First-principles data

## elementary step AlH2F* → AlHF* + H* at the Al/Rh-terminated (110) surface of RhAl
optB88-vdW//rev-vdW-DF2 results
remark: the same calculation in rev-vdW-DF2 missed its lab check
activation energy from the adsorbed reactant: 0.02 eV
TS energy vs. gas-phase reactant: -2.84 eV

## SiCl2F2_ads → SiCl2F_ads + F_ads on silicon-terminated TiSi2(111) with the C54 structure
r²SCAN+rVV10//rev-vdW-DF2 results
remark: the same calculation in rev-vdW-DF2 missed its lab check; DFT didn't follow the whole path
activation energy from the adsorbed reactant: 0.74 eV
TS energy vs. gas-phase reactant: 0.41 eV

## dizirconium silicide (I4/mcm), 0.2 atomic percent excess zirconium
PBEsol + transition-state theory with r²SCAN vibrations results
remark: the same calculation in r2SCAN missed its lab check on diffusion in compounds; a lower path may exist
E_a(Si, ⊥ c, 300 °C) for net transport, non-tracer: 5.07 eV
log10 of the mass-transport (not tracer) diffusion coefficient of Si in cm²/s at 100 °C in the basal plane: -72.3
log10 of the mass-transport (not tracer) diffusion coefficient of Si in cm²/s at 300 °C in the basal plane: -48.2
log10 of the mass-transport (not tracer) diffusion coefficient of Si in cm²/s at 400 °C in the basal plane: -41.6

## bare Cu(111), Si atom (in ClH2Si; bonded to 2 H and Cl, and to 3 Cu of the surface) of the adsorbed product of the step SiH2Cl2 → SiH2Cl* + Cl*, coverage 1.14 per nm²
PBEsol ΔSCF on r²SCAN+rVV10 geometries results
remark: its lab check passed, but had no case like this; the product may have lower forms
Si 2p3/2 core-electron binding energy (CEBE) from E_F on a scale anchored to one measured line: 100.28 eV

## bixbyite diindium trioxide, substitutional vanadium on the In site, charge +2, on the In site with 6 O at 2.13 to 2.23 Å, atom: In with 6 O at 2.10 to 2.33 Å, 3.8 Å from the defect
HSE06 ΔSCF on r²SCAN geometries results
remark: such values missed their lab check, which had only other elements
In 3d binding energy shift with respect to the corresponding site in the pristine bulk: 0.78 eV
In 3d core-level shift with respect to the site-averaged pristine bulk value: 0.80 eV

## COOH* on Si-terminated IrSi(011) (setting with b < a < c)
rev-vdW-DF2 results
shortest O–Si bond length between adsorbate and surface: 1.80 angstrom
shortest C–Ir bond length between adsorbate and surface: 1.98 angstrom
shortest C–Si bond length between adsorbate and surface: 2.36 angstrom
longest O-C bond length in the adsorbate: 1.32 angstrom
d(O–H) in the adsorbate: 0.98 angstrom

## Si(100)-(2×1), with one H on each dimer atom, bis(cyclopentadienyl)dihydridomolybdenum adsorbed, 1.18 nm² cell
transition-state theory on r²SCAN+rVV10 results
remark: not checked against measurements
base-10 logarithm of the rate constant for desorption of the intact molecule in s⁻¹ at 150 °C: 12.3

## N_O defect in a-In-Ga-Zn-O with a cation ratio of In:Ga:Zn = 1:4:1, oxygen position formerly bound to gallium (1.91 Å), zinc (1.92 Å) and indium (2.44 Å)
HISS results
remark: a learned potential made the glass; not checked against measurements, and a related check on crystals missed; one site in one model
charge-state transition level (-1/+1) under the CBM: 1.44 eV
charge-state transition level (-1/+1) referenced to the VBM: 2.63 eV

## α-cristobalite SiO2(101) with 4.9 single silanols per nm², reaction O-SiH3* + O3 → O-SiH2(OOOH)* (oxidant's insertion; following O-H* + SiH3(NiPr2) → O-SiH3* + HNiPr2; the grafted Si is bonded to one O of the surface), 1.63 nm² cell
HSE06-D3(BJ)//r²SCAN+rVV10 results
remark: not checked against measurements
adsorption energy prior to reaction, negative for binding: -0.22 eV
E(product) − E(separated reactants): -3.96 eV

## bare (-111) surface of monoclinic HfO2, F atom (in C5HF6O2; bonded to C; F-C 1.33 Å; one of 2 alike) of reacted hexafluoroacetylacetone (enol) (split into C5HF6O2 (on Hf) and H (on O)), surface coverage 0.76 nm⁻²
PBEsol ΔSCF on r²SCAN+rVV10 geometries results
remark: its lab check passed, but had no case like this; other products may be lower
F 1s BE (vs. E_vac of the adsorbate-free surface, one-point calibration to experiment): 693.96 eV

## solid C4H14N2Si2 (SMILES CN(C)N1[SiH2]CC[SiH2]1), molecular crystal, space group P21/c, 4 formula units per primitive cell
rev-vdW-DF2 results
remark: this method missed its lab check on differences between like compounds
change in zero-point vibrational energy (ZPVE) upon sublimation: -3.1 kJ mol⁻¹

## VIr3 (Pm-3m)
r²SCAN + Boltzmann transport results
remark: this method missed its lab check
electron mean free path λ at 295 K, from the ρλ product and the phonon-limited resistivity: 9.99 nm
electronic mean free path at 295 K, weighted by contribution to the current: 11.8 nm

## conversion of aqueous [Co(H2O)6]²⁺ to [Co(C2H2N3)(H2O)5]⁺ by uptake of C2H2N3⁻ and loss of H2O, ligand, in any protonation state: 1,2,4-triazole
PBE0-D3(BJ)/SMD//B3LYP-D4 with no outer waters results
remark: the same calculation in ωB97M-V/SMD missed its lab check; the method's mean absolute error on like measurements is 8.8 log units
log10 of the stability constant at 25 °C: 10.5

## reaction ScCl3* + Al* → ScCl2* + AlCl* on Al/Sc-terminated Al3Sc(111) precovered with 16.4 Al per nm², simulation cell of 1.16 nm² in the surface plane
optB88-vdW//rev-vdW-DF2 results
remark: the same calculation in rev-vdW-DF2 missed its lab check on clean surfaces' barriers; the surface itself rearranges; the layer rearranges into a lower form than its reference
transition-state energy relative to that on the clean surface, both referenced to the gas phase: 0.15 eV

## La-doped m-ZrO2 (P21/c), 6.25 cat% La, with 1.56% compensating O vacancies, polar-phase (111) in-plane lattice, ε_∥ = +3%, this phase in its lowest-energy epitaxial orientation, single quasirandom Zr30La2O63 supercell
LDA results
remark: not checked against measurements
minimum pseudocubic lattice parameter: 4.986 angstrom
intermediate pseudocubic lattice constant: 5.134 angstrom
longest cell edge in the pseudocubic setting: 5.340 angstrom

## dimolybdenum nitride (I4_1/amd), isolated 0.43 nm thick (100) slab, number of atomic layers: 2, T: 300 K, transport axis: [001]
PBEsol + non-self-consistent spin-orbit coupling on rescaled r²SCAN geometries results
remark: not checked against measurements
G_ball/W: 4.74 G₀/nm
Sharvin conductance per unit cross section G_Sh/A: 0.869 ×10¹⁵ S/m²
ratio of ballistic conductance per cross-sectional area to that of the bulk: 0.989
ratio of electrical conductivity to that of the bulk for a common constant relaxation time: 0.700

## Mg and Ti co-doped wurtzite AlN (8.33% and 8.33% of cation sites, respectively), (0001) growth plane, -3% biaxial strain, disorder represented by a single quasi-random Al40Mg4Ti4N48 supercell
r2SCAN results
remark: not checked against measurements
lattice constant a: 3.056 angstrom
cell parameter c: 5.087 angstrom

## Hg2Cd (I4/mmm), r2SCAN-relaxed structure
LAK + Boltzmann transport with a constant mean free path results
remark: the same calculation in r2SCAN missed its lab check; the lattice has imaginary phonons at 295 K in one or more functionals; the mean Hall coefficient's sign depends on the scattering that is assumed
ordinary R_H at 295 K (H ∥ a, low-field limit, negative if electron-like): 0.566 ×10⁻¹⁰ m³/C
low-field ordinary Hall coeff. (295 K, B ∥ c, n-type negative): 0.429 ×10⁻¹⁰ m³/C
directionally averaged low-field Hall coefficient R_0 at T = 295 K: 0.520 ×10⁻¹⁰ m³/C

## In-Zn-O in the amorphous phase (In:Zn at. ratio 2:1), Zn atom (neighbours O at 1.93, 2.02 and 2.03 Å; H at 1.63 Å; nearest metal Zn at 2.88 Å; 1.63 Å from the defect) at interstitial H (charge -1; as H on metal; nearest metals Zn at 1.6 Å, In at 2.1 Å, In at 3.1 Å, In at 3.6 Å and Zn at 3.6 Å)
LAK ΔSCF on r²SCAN geometries results
remark: not checked against measurements; a learned potential made the glass; usually not the lowest form at this charge; without the cell's charged background, about 0.2 eV higher per unit of positive charge
zinc 2p core-level binding energy minus its mean value in the film without defects: -0.20 eV

## In-Ga-O in the amorphous phase (In:Ga at. ratio 3:1), O atom (bonded to 4 In; 3.26 Å from the defect) at an O vacancy holding one H (charge +1; as H on metal; the missing O was bonded to 3 In; nearest metals In at 2.0 Å, In at 2.1 Å, In at 2.2 Å, In at 3.7 Å and In at 3.7 Å)
HSE06 on r²SCAN geometries results
remark: such values missed their lab check; a learned potential made the glass
¹⁷O quadrupolar coupling constant C_Q: 2.07 MHz

## gas-phase reaction AlH2(SH) → AlH + H2S
PBE0-D3(BJ) results
magnitude of the imaginary frequency at the transition state: 967 cm⁻¹
d_TS(Al-H), breaking bond: 1.695 angstrom
d_TS(Al-S), breaking bond: 2.470 angstrom
r‡(S···H), forming: 1.711 angstrom

## H interstitial near the amorphous Al2O3/amorphous In3GaZn2O8 interface, amorphous Al2O3 layer, 3.2 Å away from interface 1, bonded to 1 oxygen when the charge is +1, and to 2 aluminum and 1 zinc when it is -1
HSE06 results
remark: one site in one model
net spin moment of the cell at charge 0: 1 Bohr magnetons
intrinsic atomic orbital charge, H atom, q = 0: 0.08 e
largest atomic Hirshfeld spin population, on H, charge state 0: 0.54 Bohr magnetons

## the gas-phase reaction TeCl2 + H2O → TeCl(OH) + HCl
r²SCAN-D4//PBE0-D3(BJ) results
remark: not checked against measurements
enthalpy of reaction at 298 K: 42.7 kJ mol⁻¹

## Si(NH2)2F-N(SiH3)2 + H3O⁺ acid hydrolysis reaction in water (Si–N cleavage, silicon nitride cluster model), 3 extra explicit H2O, [etchant] = 1 M, associative pathway
B3LYP-D4/C-PCM results
remark: this method missed its lab check; probably overstates the barrier, as another protonated group would leave first; ωB97M-V's Si-N barriers are far below those from measured etch rates
Gibbs free energy at 25 °C of the upper point relative to the lower point (points taken from the ωB97M-V barrier): 58.1 kJ mol⁻¹

## reaction Ti(N(CH3)2)* + H* → Ti* + HN(CH3)2* on Al-terminated Al3Ti(110)
RPBE//rev-vdW-DF2 results
remark: the program warned about an electronic state; a lower minimum lies just before the saddle
reaction barrier referenced to the separately adsorbed reactants: 1.40 eV

## S substituting for Si at the metastable form of the coincidence interface of Si-terminated NiSi2(111) with O-terminated α-quartz SiO2(0001), solute at an Si site, 2.2 Å from the interface plane, 0.88 nm² of interface per solute atom, matching 7:4 surface unit cells, rotated 19.1°, SiO2 at 2.4% and 2.4% strain
r2SCAN results
remark: not checked against measurements; an idealized interface, with no sites tried inside the SiO2; the partner has distorted; the clean interface may be only metastable; the two sides sheared, so it depends on the coverage
solute binding energy relative to a substitutional site in bulk NiSi2, negative if bound: -1.37 eV

## Mg-doped tetragonal (P42/nmc) Hf0.5Zr0.5O2 with Mg on 3.12% of cation sites and compensating vacancies on 1.56% of O sites, polar-phase (001) in-plane lattice, ε_∥ = -1%, this phase in its lowest-energy epitaxial orientation, single quasirandom Zr16Hf15MgO63 supercell
r2SCAN results
remark: not checked against measurements
minimum pseudocubic lattice parameter: 4.999 angstrom
intermediate pseudocubic lattice constant: 5.098 angstrom
longest cell edge in the pseudocubic setting: 5.205 angstrom

## hydroxylated wurtzite ZnO(0001) with 5.6 bridging OH per nm², after replacing 5.5 OH per nm² by F, reaction OH(surface) + HF(g) → F(surface) + H2O(g), lateral cell area of 1.08 nm²
r²SCAN+rVV10 results
remark: not checked against measurements; the polar slab has an unscreened field
integral reaction energy at this coverage, averaged from zero coverage: -0.37 eV
mean differential reaction energy over the coverage step from 3.7 per nm² to this coverage: -0.24 eV

## free-standing slab model of the anatase (I41/amd) TiO2 (001) surface containing 6 cation layers, 2×2 cell, with 1 × (O replaced by 2 Cl) on each face per 57 Å² cell
LDA on r²SCAN+rVV10 geometries results
remark: not checked against measurements; these methods wrongly put other TiO2 phases below rutile
energy relative to the bulk rutile (P42/mnm) phase and free HCl and H2O at 0 K: 199.0 meV per cation
bulk transformation energy from rutile (P42/mnm) to the polymorph from which the slab was cut: -35.8 meV per cation

## zinc-blende gallium monoarsenide, substitutional Be on the Ga site (Be_Ga), q = -1, without phonon-carrier scattering
HSE06 (partly with r²SCAN force constants) + T-matrix and Boltzmann transport results
remark: the same calculation in r2SCAN missed its lab check on dopants that give free carriers; the defect's scattering is probably a little low
number density of defects degrading the 300 K lattice thermal conductivity by 10%: 3.1e+19 cm⁻³
number density of defects degrading the 300 K lattice thermal conductivity by 50%: 5.4e+20 cm⁻³

## clean TiN(100), reaction [C4H7O]* + Ru(EtCp)2 → EtCp* + [C4H7O]Ru(EtCp)* (Ru(EtCp)2 = bis(ethylcyclopentadienyl)ruthenium) at a full inhibitor layer of butanal (bound by butanal → C4H7O* + ½ H2; 5.6 per nm²), supercell area 1.78 nm², p_gas = 10 Pa
transition-state theory on rev-vdW-DF2//r²SCAN+rVV10 results
remark: not checked against measurements; a structure isn't fully relaxed; from a constrained structure, not a true saddle; with estimated vibrations
common logarithm of the forward reaction rate coefficient (per second, from the adsorbed state) at 250 °C: -61.0

## CH3 adsorbed on Mo(321) precovered with 5.4 C per nm², 1.11 nm² cell
rev-vdW-DF2 results
remark: the surface itself rearranges; the layer rearranges into a lower form than its reference
net Bader charge of the adsorbate: -0.45 e
ΔΦ_ads: -0.16 eV
highest adsorbate normal-mode frequency (harmonic approximation): 2973 cm⁻¹